## reaction Sc(acac)3(g) + 3 [Al(CH3)2Cl]2(g) → Al3Sc(s) + 3 Al(acac)Cl2(g) + 4 CH3CCH(g) + 10 H2(g), acac: acetylacetonate
RPBE//rev-vdW-DF2 results
remark: this method missed its lab check, putting depositions too far uphill
electronic reaction energy: 13.09 eV
reaction free energy with each gas at 1 bar (200 °C): 3.88 eV
reaction free energy with each gas at 1 bar (300 °C): 2.35 eV
reaction free energy with each gas at 1 bar (400 °C): 0.81 eV